Simulation summary

We ran rev-vdW-DF2 on an adlayer of CH2CHCH2 on Ni/Si-terminated NiSi(010) (axes b < a < c) (1.16 nm² cell) (remark: lies above a mixture of thinner and denser layers in rev-vdW-DF2) and found that its work function (6.1 per nm²) is 4.15 eV and its mean Bader charge per adsorbate (6.1 per nm²) is -0.84 e.
When gaseous HfCp2H2 (name: bis(cyclopentadienyl)dihydridohafnium) is calculated with ωB97M-V without VV10//ωB97X-D3(BJ) (remark: not checked against measurements), the mean static electronic polarizability is 21.1 Å³.
We ran r2SCAN+rVV10 on a free-standing ZrO2 slab (parent phase: polar orthorhombic Pca21, orientation: (010), cation layers: 6) (polar axis: c, biaxial strain: +1.5%, adsorbates: none) (remark: not checked against measurements) and found that its energy of the equally strained crystal that it was cut from relative to the bulk monoclinic (P21/c) phase without strain is 52.3 meV per cation.
When the gas-phase dissociative ionization e⁻ + AsCl2(SMe) → AsCl(SMe) + Cl⁺ + 2 e⁻ is calculated with PBE0-D3(BJ)//ωB97X-D3(BJ) (remark: not checked against measurements), the thermochemical threshold energy at 0 K is 16.16 eV.
We ran HSE06 on a Si atom (bonded to 2 O at 1.62 to 1.68 Å and 2 N at 1.67 to 1.72 Å; 1.5 Å into the amorphous SiO2 from the SiO2/HfO2 interface nearest the channel's upper face) in a stack of (001) silicon with HfO2 over a nitrogen-containing SiO2 interlayer (remark: one small model of the interface) and found that its intrinsic-atomic-orbital (IAO) charge of Si (ground state) is 1.61 e.
When the wet chemical oxidation of the Ge-S bond in GeS2 (cluster model GeH2(OH)-SGeH3) by aqueous H2O2 (stepwise oxidation mechanism, 3 additional explicit waters, etchant concentration 1 mol/L) is calculated with ωB97M-V/SMD//B3LYP-D4 (remark: this method missed its lab check; leaves out a competing branch in which the oxidant splits; B3LYP-D4 and ωB97M-V disagree, so the saddle may be misplaced; probably too high, as this functional overestimates saddles with a long O-O bond), the gas-phase electronic part of the Gibbs energy barrier at 25 °C is 50.4 kJ/mol, the continuum solvation part of the Gibbs energy barrier at 25 °C is 62.1 kJ/mol, the zero-point part of the Gibbs energy barrier at 25 °C is -2.1 kJ/mol, the thermal enthalpy part of the Gibbs energy barrier at 25 °C is -0.5 kJ/mol and the entropic (-TΔS) part of the Gibbs energy barrier at 25 °C is 55.2 kJ/mol.
When a Ga atom (bonded to 4 O; 3.34 Å from the defect) at an O vacancy (charge +2; the missing O was bonded to 1 In, 1 Ga and 2 Zn; nearest metals In at 2.4 Å, Zn at 2.4 Å, Ga at 2.6 Å, Zn at 3.0 Å and Zn at 3.2 Å) in amorphous InGaZnO4 (cooled at 270 K/ps) is calculated with LAK on r2SCAN geometries (remark: such values missed their lab check; a learned potential made the glass), the quadrupole coupling C_Q of ⁷¹Ga is 26.9 MHz.
When the gas-phase dissociative ionization e⁻ + AlMe(SH) → Al(SH)⁺ + CH3 + 2 e⁻ is calculated with B2GP-PLYP-D3(BJ)//ωB97X-D3(BJ) (remark: not checked against measurements), the thermochemical threshold energy at 0 K is 10.14 eV.
We ran r2SCAN-D4//ωB97X-D3(BJ) on the gas-phase dissociative electron attachment e⁻ + Al(C5Me5)Me2 → AlMe2 + C5Me5⁻ (remark: not checked against measurements) and found that its thermochemical threshold energy at 0 K is 1.87 eV.
We ran HSE06 on r2SCAN geometries on an O atom (neighbours Ga at 1.87 Å (which has 4 O), Zn at 2.00 Å (5 O), Zn at 2.00 Å (3 O), Ga at 2.33 Å (5 O); H at 2.22 Å; 2.22 Å from the defect) at an O vacancy holding one H (charge -1; as H on metal; the missing O was bonded to 2 Ga and 1 Zn; nearest metals Ga at 1.3 Å, Ga at 2.0 Å, Zn at 2.1 Å, Ga at 3.1 Å and Ga at 3.3 Å) in amorphous gallium zinc oxide with an atomic Ga:Zn ratio of 2:1 (remark: such values missed their lab check; a learned potential made the glass; metals trap two of the electrons, and in HSE06 such forms are almost never as stable as charge +1) and found that its quadrupole coupling C_Q of ¹⁷O is 4.77 MHz and its field-gradient asymmetry η is 0.52.
When the reaction [V(H2O)6]²⁺ ⇌ [V(OH)(H2O)5]⁺ + H⁺ in aqueous solution is calculated with ωB97M-V/SMD//B3LYP-D4 with no outer waters and a literature proton hydration energy (remark: this method missed its lab check; the method's mean absolute error on like measurements is 4.1 log units), the pKa at 25 °C is 10.1 and the standard Gibbs energy of reaction at 25 °C is 57.5 kJ/mol.
When a parallel-plate capacitor of wurtzite-type Al0.75Sc0.25N(0001) with both Cr(111) plates grounded (t = 8 cation layers, ordered zigzag chains of minority cations, bcc Cr strained to film, monodomain, abrupt interfaces) is calculated with RPBE on r2SCAN+rVV10 geometries (remark: the same calculation in HSE06 missed its lab check; the electrode is strained by up to 7.1%; an electrode reconstructed; sensitive to spin), the electron barrier (interface that the polarization points away from) is 1.47 eV, the electron barrier (interface that the polarization points toward) is 1.53 eV, the hole barrier (interface that the polarization points away from) is 2.17 eV and the hole barrier (interface that the polarization points toward) is 2.12 eV.